Compound & Space group & Case & Theory & Work function [eV] \\
\hline
Ti$_3$VC$_3$N(11$\bar{2}$0) slab & #160 & 6.0 Å film & HISS & 3.6 \\